According to HSE06 hybrid DFT, orthorhombic Ca₄N₂Se (No. 63) has a calculated energy gap of 1.74 eV.

When unstrained PdIn (B2, Pm-3m) is measured, the band gap is 0 eV (a metal, no gap). According to GW (G0W0 from PBE), PdIn (Pm-3m) (-3% biaxial strain in the (111) plane) has a calculated energy gap of 0.00 eV.

At the HSE12s level, MgHf3Ir2NiIn2 (Amm2) shows a calculated energy gap of 0.00 eV.

According to r2SCAN meta-GGA, orthorhombic Ni₂CuSn (No. 59) has a calculated energy gap of 0.00 eV.

According to HSE06 hybrid DFT, tetragonal CdCu (No. 123) has a calculated energy gap of 0.00 eV.

According to HSE06+D3, hexagonal CHI₃ (No. 173) (at 3 GPa) has a calculated energy gap of 2.76 eV.

At the HSE06 hybrid DFT level, tetragonal RhPdAs (No. 129) (under uniaxial strain of +1.6% in the [100] direction, other dimensions fixed) shows a calculated energy gap of 0.00 eV.

According to HISS+SOC, BaCaTaNbO6 (F-43m) (+2% uniaxial strain along [001]) has a calculated energy gap of 0.00 eV.

At the BEEF-vdW level, WMo4Ni (P3m1) shows a calculated energy gap of 0.00 eV.

At the optB86b-vdW level, cubic ordered Nb₃Al₀.₅In₀.₅ (No. 200) shows a calculated energy gap of 0.00 eV.

According to r²SCAN+rVV10, monoclinic Sn₄S₂OSe₃Te₂ (No. 6) (biaxially strained by +2.4% in the (001) plane, cell otherwise fixed) has a calculated energy gap of 0.00 eV.

According to HSE06 hybrid DFT, monoclinic LiLa₂RuO₆ (No. 14) (biaxially strained by +2.4% in the (001) plane, cell otherwise fixed) has a calculated energy gap of 2.35 eV.